Formula & Functional & Remark & Result \\
\hline
NH3* → NH2* + H*, Al/Cu-terminated η2-CuAl(001), axes b < c < a & rev-vdW-DF2 & this method missed its lab check & forward barrier Ea,fwd, referenced to the adsorbed reactant 0.95 eV; apparent activation energy relative to the gas-phase reactant -0.17 eV \\
reaction Rh(C2H4)2(Cp)* → Rh(C2H4)2* + (Cp)* on Rh(100) & harmonic transition-state theory on RPBE//rev-vdW-DF2 & an adsorbate's ring lies on the surface, and has nearly left its metal; the barrier may be too low, as DFT didn't follow the whole path & base-10 logarithm of the forward reaction rate constant in s⁻¹ at 200 °C 12.0; base-10 logarithm of the forward reaction rate constant in s⁻¹ at 300 °C 12.1; base-10 logarithm of the forward reaction rate constant in s⁻¹ at 400 °C 12.2 \\